Computed values

We ran DFT-r2SCAN on Li substituting for Ag in WPt6Ag (P4/mmm) (1 in 4) and found that its lattice parameter a is 3.970 Å, its cell length c is 7.755 Å, its doped-site bond distance d_avg, averaged over the 12 nearest neighbours is 2.783 Å and its relative variation of the volume per atom is -0.992 %.
We ran DFT-r2SCAN on Ge substituting for Al in Y2Pt3Al (P63/mmc) (25% Ge) and found that its lattice parameter a is 5.542 Å, its cell length c is 8.325 Å, its doped-site bond distance d_avg, averaged over the 6 nearest neighbours is 2.674 Å and its relative variation of the volume per atom is -0.001 %.
We ran DFT-r2SCAN on InBi3Te4 (I4/mmm, No. 139) and found that its lattice parameter a is 6.472 Å, its cell length c is 12.76 Å, its D_calc is 7.783 g/cm3, its average distance from each atom to its closest neighbor is 3.180 Å and its minimum interatomic distance is 3.154 Å.
When Zn on the In site in AuCuIn2Te4 (I-42m, No. 121) (substitution level 1/8) is calculated with DFT-r2SCAN, the lattice parameter a is 6.328 Å, the cell length c is 12.49 Å, the doped-site bond distance d_avg, averaged over the 4 nearest neighbours is 2.669 Å and the relative variation of the volume per atom is -1.942 %.
We ran DFT-r2SCAN on Rh15Ir2Pt19 (Cm, No. 8) (closely spaced impurity pair) and found that its lattice parameter a is 11.64 Å, its unit-cell edge length b is 11.60 Å, its cell length c is 8.688 Å and its minimum distance between the two iridium atoms is 2.650 Å.
We ran DFT-HSE06 on P on the O site (5-fold site) in Ba2SrWO6 (C2/m, No. 12) (substitution level 1/24) and found that its lattice parameter a is 10.48 Å, its unit-cell edge length b is 6.016 Å, its cell length c is 6.157 Å, its average distance from the dopant site to its nearest neighbor is 2.501 Å and its relative variation of the volume per atom is 3.955 %.
When W on the Bi site in BaBi2O6 (Fddd, No. 70) (substitution level 1/8) is calculated with DFT-r2SCAN, the lattice parameter a is 7.927 Å, the unit-cell edge length b is 8.107 Å, the cell length c is 19.29 Å, the doped-site bond distance d_avg, averaged over the 6 nearest neighbours is 1.934 Å and the relative variation of the volume per atom is -0.810 %.
We ran DFT-r2SCAN on HfTa4Nb2C7 (P-1, No. 2) and found that its lattice parameter a is 3.174 Å, its unit-cell edge length b is 7.103 Å and its cell length c is 7.784 Å.
When S substituting for Se in Sb4SeTe5 (R3m) (1 in 4) is calculated with r2SCAN+D3(BJ), the lattice parameter a is 4.231 Å, the cell length c is 61.02 Å, the doped-site bond distance d_avg, averaged over the 3 nearest neighbours is 2.705 Å and the relative variation of the volume per atom is -0.400 %.
We ran DFT-r2SCAN on O on the N site (site 8 of 8) in ordered In0.5Ga0.5N (Cm, No. 8) (substitution level 1/16) and found that its lattice parameter a is 22.58 Å, its unit-cell edge length b is 3.361 Å, its cell length c is 5.888 Å, its doped-site bond distance d_avg, averaged over the 4 nearest neighbours is 2.112 Å and its relative variation of the volume per atom is 0.978 %.
When Cu substituting for Ni in Pd5Ni4 (Immm) (12.5% Cu) is calculated with DFT-PBEsol, the lattice parameter a is 2.675 Å, the unit-cell edge length b is 8.013 Å, the cell length c is 10.84 Å, the doped-site bond distance d_avg, averaged over the 12 nearest neighbours is 2.620 Å and the relative variation of the volume per atom is 0.333 %.
When Pb on the Ca site (6-fold site) in double perovskite Ca3TeO6 (substitution level 1/12) is calculated with DFT-HSE06, the lattice parameter a is 5.590 Å, the unit-cell edge length b is 5.860 Å, the cell length c is 9.807 Å, the doped-site bond distance d_avg, averaged over the 6 nearest neighbours is 2.458 Å and the relative variation of the volume per atom is 2.197 %.
We ran DFT-PBEsol on Er on the Sc site in Sc2NbPt9 (P4/mmm, No. 123) (substitution level 1/4) and found that its lattice parameter a is 3.970 Å, its cell length c is 11.91 Å, its doped-site bond distance d_avg, averaged over the 12 nearest neighbours is 2.847 Å and its relative variation of the volume per atom is 1.259 %.
When Sn substituting for Ir in IrGe4 (P3121) (1 in 6) is calculated with DFT-r2SCAN, the lattice parameter a is 6.304 Å, the cell length c is 7.924 Å, the doped-site bond distance d_avg, averaged over the 8 nearest neighbours is 2.866 Å and the relative variation of the volume per atom is 3.633 %.
When Br substituting for S in Y6PtTe3S2 (C2/m) (1 in 8) is calculated with DFT-r2SCAN, the lattice parameter a is 7.238 Å, the unit-cell edge length b is 12.52 Å, the cell length c is 7.413 Å, the doped-site bond distance d_avg, averaged over the 6 nearest neighbours is 3.038 Å and the relative variation of the volume per atom is 0.985 %.
We ran DFT-r2SCAN on Ba on the La site in Mg10LaPd2 (Fmmm, No. 69) (substitution level 1/4) and found that its lattice parameter a is 5.741 Å, its unit-cell edge length b is 13.72 Å, its cell length c is 14.63 Å, its doped-site bond distance d_avg, averaged over the 20 nearest neighbours is 3.723 Å and its relative variation of the volume per atom is 1.160 %.